[HSE06-D3(BJ)//r²SCAN+rVV10] Si(111), with one H on each top Si atom, etch step (*Si)SiH2(OH) + H(g) → *Si• + SiH3(OH)(g) (H• breaking the last Si-Si back bond), 1.15 nm² cell (remark: not checked against measurements; a state may be no true minimum): E(adsorbed products) − E(separated reactants) = -1.09 eV, desorption energy E_des of the volatile product = 0.32 eV
[HSE06] zinc-blende GaP, lanthanum replacing gallium (LaGa), neutral (remark: from a small supercell, whose images affect the defect strongly): radial distance R of the 4 nearest P atoms from La = 2.73 Å, stretching force constant between lanthanum and each of its 4 nearest phosphorus atoms = 7.8 eV/Å²
[r²SCAN+rVV10] bare Ru(0001), Cl atom (bonded to 3 Ru of the surface; one of 2 alike) of the adsorbed product of the step MoCl4* → MoCl3* + Cl* (earlier: MoCl5 dissociates at its bond to Cl), coverage 0.99 per nm² (remark: the product may have lower forms): shortest Cl–Ru bond length to the surface = 2.45 Å, length of the longest bond from chlorine to surface ruthenium = 2.53 Å, height h above the top non-H atom of the adsorbate-free slab = 1.9 Å
[ωB97M-V//r²SCAN+rVV10] a-Al2O3 slab with 7.2 surface OH per nm², reaction Ru(tmm)(CO)3 → Ru(tmm)(CO)2* + CO (Ru(tmm)(CO)3 = tricarbonyl(trimethylenemethane)ruthenium) at a full inhibitor layer of butylphosphonic acid (bound by BuPO3H2 + OH* → PC4H10O3* + H2O; 5.4 per nm²), less one molecule per cell,, 1.11 nm² cell (remark: not checked against measurements; a structure isn't fully relaxed; from a constrained structure, not a true saddle; one patch of a glass that a learned potential made; other bonds change too; the reference layer relaxed to a lower form; the slab has a lower form): transition-state energy relative to the separated reactants = 5.65 eV, reaction barrier from the adsorbed state = 6.30 eV, inhibitor-induced shift in transition-state energy (inhibited minus uninhibited surface, each at its best site) = 4.95 eV